{"formula": "interstitial F in a stack of amorphous SiO2 between Ru(0001) electrodes with 1.1 more O per nm²", "case": "1.7 Å from the electrode's outer plane at interface 1, 10.5×10¹³ per cm²", "xc": "DFT-r2SCAN", "remark": "one site in one model", "electrons donated by the defect to the electrode (Bader)": -0.65, "closest-neighbor bond length of the F atom, to Ru [Å]": 2.25, "QTAIM atomic charge of F [e]": -0.68}
{"formula": "Al substituting for Zr in an orthorhombic Hf0.5Zr0.5O2 capacitor with TiN(111) electrodes and 5.6 additional O atoms per nm²", "case": "6.3×10¹³ defects/cm² in orthorhombic Hf0.5Zr0.5O2, on a site with 7 O neighbors, 5.4 Å from the electrode's surface plane at interface 1", "xc": "DFT-r2SCAN", "remark": "one site in one model", "electrons donated by the defect to the electrode (Bader)": -0.34, "QTAIM atomic charge of Al [e]": 2.59, "closest-neighbor bond length of the Al atom, to O [Å]": 1.84}
{"formula": "O vacancy in an Mo(110)–a-Al2O3–Mo(110) sandwich containing 6.2 surplus O atoms per nm²", "case": "3-fold Al-coordinated site in a-Al2O3, 9.6 Å from the electrode's outermost plane at interface 2, 8.9×10¹³ cm⁻²", "xc": "DFT-r2SCAN", "remark": "one site in one model; unstable Bader basins", "electrons donated by the defect to the electrode (Bader)": -0.05}
{"formula": "an O vacancy in a stack of amorphous SiO2 between W(110) electrodes with 1.8 more O per nm²", "case": "1.7 Å from the electrode's outer plane at interface 2, at a site bonded to 1 Si + 2 W, 8.8×10¹³ per cm²", "xc": "DFT-HSE06", "remark": "one site in one model", "electrons donated by the defect to the electrode (Bader)": 0.51}
{"formula": "C_O in a stack of (010)-oriented m-HfO2 between (111)-oriented Pt electrodes", "case": "interface 1, 1.3 Å from the electrode's outermost plane, site bonded to 2 Hf and 1 Pt, 9.4×10¹³ /cm²", "xc": "DFT-r2SCAN", "remark": "one site in one model; the defect moves or rebonds away from this site", "electrons donated by the defect to the electrode (Bader)": 0.25, "closest-neighbor bond length of the C atom, to Pt [Å]": 1.98, "QTAIM atomic charge of C [e]": -0.72}
{"formula": "O vacancy in an W(110)–a-HfO2–W(110) sandwich containing 6.2 surplus O atoms per nm²", "case": "interface 2, 1.4 Å from the electrode's outermost plane, site bonded to 1 Hf and 3 W, 8.8×10¹³ /cm²", "xc": "LAK", "remark": "one site in one model", "electrons donated by the defect to the electrode (Bader)": 1.15}
{"formula": "oxygen vacancy in TiN(001)/m-HfO2(010)/TiN(001) stack with 7.5 extra O atoms per nm²", "case": "interface 1, 1.6 Å from the electrode's outermost plane, site bonded to 1 Hf and 1 Ti, 9.4×10¹³ /cm²", "xc": "DFT-PBEsol", "remark": "one site in one model; only metastable here", "electrons donated by the defect to the electrode (Bader)": 0.83}
{"formula": "F in place of O in the W(001)/Hf0.5Zr0.5O2 (orthorhombic)/W(001) heterostructure", "case": "interface 1, 2.1 Å from the electrode's outermost plane, site bonded to 2 Hf and 1 W, 7.5×10¹³ /cm²", "xc": "DFT-PBEsol", "remark": "one site in one model", "electrons donated by the defect to the electrode (Bader)": 0.27, "QTAIM atomic charge of F [e]": -0.81}
{"formula": "Al substituting for Zr in a TiN(001)/monoclinic ZrO2(010)/TiN(001) stack", "case": "interface 1, 2.4 Å from the electrode's outermost plane, site bonded to 1 N and 6 O, 9.2×10¹³ /cm²", "xc": "LAK", "remark": "one site in one model", "electrons donated by the defect to the electrode (Bader)": -0.32, "QTAIM atomic charge of Al [e]": 2.60}
{"formula": "N_O in a stack of (010)-oriented m-HfO2 between (110)-oriented Mo electrodes", "case": "interface 1, 1.4 Å from the electrode's outermost plane, site bonded to 2 Hf and 2 Mo, 9.4×10¹³ /cm²", "xc": "DFT-HSE06", "remark": "one site in one model", "electrons donated by the defect to the electrode (Bader)": -0.26, "QTAIM atomic charge of N [e]": -1.63}
{"formula": "C on O's site in a stack of amorphous HfO2 between TaN(001) electrodes with 4.8 more O per nm²", "case": "2.0 Å from the electrode's outer plane at interface 1, at a site bonded to 2 Hf + 1 Ta, 8.0×10¹³ per cm²", "xc": "LAK", "remark": "one site in one model", "electrons donated by the defect to the electrode (Bader)": -0.61, "QTAIM atomic charge of C [e]": -1.81}
{"formula": "Si on Hf's site in a stack of amorphous HfO2 between Ti3AlC(001) electrodes", "case": "3.2 Å from the electrode's outer plane at interface 1, in the amorphous HfO2, at a site bonded to 1 Al + 5 O, 7.2×10¹³ per cm²", "xc": "DFT-PBEsol", "remark": "one site in one model", "electrons donated by the defect to the electrode (Bader)": -0.15, "QTAIM atomic charge of Si [e]": 3.21}
{"formula": "O vacancy (V_O) in an MIM stack of amorphous Al2O3 with W(110) electrodes", "case": "interface 2, 1.3 Å from the electrode's outermost plane, site bonded to 1 Al and 3 W, 8.8×10¹³ /cm²", "xc": "LAK", "remark": "one site in one model; unstable Bader basins", "electrons donated by the defect to the electrode (Bader)": 1.03}